DFT results

r2SCAN+rVV10 predicts that a surface Ru atom (bonded to 6 Al and 4 Ru, and to S of the adsorbate; 0.1 Å above the adsorbate-free surface's top heavy atom; one of 2 alike) beside adsorbed atomic S on bare, unpassivated (110) RuAl (adsorbed at an areal density of 1.00/nm²) has a minimum bond distance r_min(Ru–Al) of 2.54 Å, a maximum Ru–Al bond length of 2.69 Å, a min. Ru-Ru bond distance of 2.90 Å, a longest Ru–Ru bond of 3.06 Å and a length of the Ru-S bond to the adsorbed species of 2.26 Å.